Compound  Space group  Case  experimental value  Functional  Remark  Surface formation energy [J/m2]
Co5Rh6Ge(10-10) slab  P-3m1, No. 164  -  -  r2SCAN  -  1.93
NiCuGa3(10-10) slab  P3m1, No. 156  nonmagnetic calculation  -  r2SCAN  -  1.14
K2YBiTe4(111) slab  P2/m, No. 10  -  -  r2SCAN+rVV10  -  0.34
hcp magnesium(0001) slab  -  -  Mg (P63/mmc): mean surface energy = 0.79 J/m²  r2SCAN  -  0.61
ZrSn2  Fddd  (100) surface  -  r2SCAN  -  1.11
NiHfO3(01-15) slab  R-3, No. 148  -  -  r2SCAN+U  -  1.26
CdAl16Sn7O32(010) slab  Pm, No. 6  -  -  r2SCAN  perhaps lowered by a distortion  0.99
Mn2Ni3Si(21-30) slab  P63/mmc, No. 194  -  -  r2SCAN  -  2.31
Li12Mg3Hf2Zr7N18(021) slab  C2/m, No. 12  -  -  r2SCAN  may be polar  1.92
Hf2(CN2)N2(10-11) slab  P-3m1, No. 164  -  -  r2SCAN  -  1.04
LiMgCdAlTe4(103) slab  I-4, No. 82  -  -  r2SCAN+rVV10  -  0.54
SiBCP(10-12) slab  P3m1, No. 156  -  -  r2SCAN+rVV10  may be polar  2.57
Ba2PdAl2Si3S12(100) slab  I4/mcm, No. 140  -  -  r2SCAN  -  0.20
Hf2PtN(150) slab  Cmcm, No. 63  -  -  r2SCAN  -  1.59
Zn2BeS3(22-1) slab  Cc, No. 9  -  -  r2SCAN+rVV10  -  0.95
PdGaSn(100) slab  F-43m, No. 216  -  -  PBEsol  -  1.02
Sc2HfN3(001) slab  P4/nmm, No. 129  -  -  r2SCAN  -  1.51
Ca23GeSb8(BO3)8(10-11) slab  P3, No. 143  -  -  r2SCAN  -  0.93
Cu2IrO5(10-1) slab  C2/c, No. 15  -  -  r2SCAN  -  0.86
Sr11CaGdBi11Cu12S36(111) slab  Pm, No. 6  -  -  r2SCAN  -  0.54
hcp cadmium(10-13) slab  -  -  Cd (phase not stated): mean surface energy = 0.67 J/m² (573 K)  r2SCAN+rVV10  -  0.74
BaYAuTe3(001) slab  Cmcm, No. 63  -  -  r2SCAN+rVV10  -  0.57
Hf3Ge7TcSiF32  Pm  (101) surface  -  r2SCAN+rVV10  may be polar  0.26
Rb8PdI6  Pm-3m  (221) surface  -  r2SCAN+rVV10  -  0.21